DFT results

With r2SCAN, we obtain for orthorhombic Y3Ir2PdIn2Sn in Amm2 a Sn 5p PDOS per atom integrated over occupied states of 2.8 and an occupied Sn 5p band center relative to the Fermi level of -3.10 eV.
Calculations on orthorhombic LaTiNbO6 in Pna21 with r2SCAN yield a La 5d PDOS per atom integrated over occupied states of 1.1, a DOS-weighted average of E − E_VBM over occupied La 5d states of -2.59 eV, a La 4f PDOS per atom integrated over occupied states of 0.2, a DOS-weighted average of E − E_VBM over occupied La 4f states of -1.54 eV, a Ti 3d PDOS per atom integrated over occupied states of 1.9 and a DOS-weighted average of E − E_VBM over occupied Ti 3d states of -2.80 eV.